DFT results

According to hybrid DFT (HSE06), a neutral Cu vacancy in HfAuCu4 in F-43m (24-atom cell) has an electronic DOS in a window of about ±0.4 eV centered on the Fermi energy of 0.316 states/eV per atom.

At the DFT (r2SCAN) level, Hf_Ta in 2Ha-tantalum(IV) selenide (1 in 8) (remark: doubtful: the cells may differ in a second way, such as a distortion that only some of them made, so their differences needn't come from the stated change) shows an electronic DOS in a window of about ±0.4 eV centered on the Fermi energy of 0.507 states/eV per atom.

According to BEEF-vdW, Nb₂Ti₃C₅ in R3̄m, no. 166 has an electronic DOS in a window of about ±0.4 eV centered on the Fermi energy of 0.305 states/eV per atom.

According to r2SCAN+SOC, Ru_Y⁰ (14-fold site) in Y₄RuPt₃ in P4/mmm, no. 123 (32-atom cell) has an electronic DOS in a window of about ±0.4 eV centered on the Fermi energy of 0.615 states/eV per atom.

At the r2SCAN+D3(BJ) level, TiMoS₄ in Cm, no. 8 shows an electronic DOS in a window of about ±0.4 eV centered on the Fermi energy of 0.307 states/eV per atom.

According to DFT (PBEsol), Vac_Sc⁰ in ScZr₃N in Pm3̄m, no. 221 (35-atom cell) has an electronic DOS in a window of about ±0.4 eV centered on the Fermi energy of 0.873 states/eV per atom.

According to DFT (PBEsol), Pd_Au⁰ (next to 5 Au and 5 Zr) in Zr₂PdAu₃ in P4mm, no. 99 (24-atom cell) has an electronic DOS in a window of about ±0.4 eV centered on the Fermi energy of 0.425 states/eV per atom.

According to SOGGA, ordered Hf₀.₅Zr₀.₅NiGe in Pmn2₁, no. 31 has an electronic DOS in a window of about ±0.4 eV centered on the Fermi energy of 0.449 states/eV per atom.

According to HSEsol, Ge substituting for In (site 2 of 3) in Ca2AgIn8 in P4/mmm (1 in 32) has an electronic DOS in a window of about ±0.4 eV centered on the Fermi energy of 0.358 states/eV per atom.

According to DFT (r2SCAN), Vac_S⁰ in Cs₂Lu₂Bi₂S in I4/mmm, no. 139 (35-atom cell) has an electronic DOS in a window of about ±0.4 eV centered on the Fermi energy of 0.307 states/eV per atom.

At the HSE06+D3(BJ) level, TaPt₂Se₅Te in Cm, no. 8 shows an electronic DOS in a window of about ±0.4 eV centered on the Fermi energy of 0.179 states/eV per atom.

According to hybrid DFT (HSE06), Vac_Ni⁰ in RhCo₅Ni₂ in Pmmn, no. 59 (32-atom cell) (remark: doubtful: the cells may be in different spin or electronic states, so their differences needn't come from the stated change) has an electronic DOS in a window of about ±0.4 eV centered on the Fermi energy of 0.291 states/eV per atom, a degree of spin polarisation around EF of -33.38 %, a net spin magnetic moment per cell of 48.5 μB and a maximum local spin moment of 2.209 μB.